Computed values

formula	symmetry	theory	strongest infrared line [cm-1]	strongest infrared line's intensity [km/mol]	total infrared intensity [km/mol]	highest polar longitudinal frequency [cm-1]
Rh2ZnSe4	Fd-3m	DFT (r2SCAN)	271	100	262	272
Ba2TeO5	C2	DFT (r2SCAN)	692	714	3839	753
V3TiO8	P1	r2SCAN+U and HSE06	514	2079	19218	983
pyrochlore Tc2Dy2O7	-	r2SCAN and HSE06	383	5838	12779	719
Nb2Ba2O7	Cmc2_1	DFT (r2SCAN)	73	2048	14744	873
AgYCaS3	C2/m	DFT (r2SCAN)	191	887	2764	335
BaKAsO4	Pnma	DFT (r2SCAN)	804	687	3191	871
AgP3Se6	C2	r2SCAN+rVV10 and r2SCAN	223	900	4558	495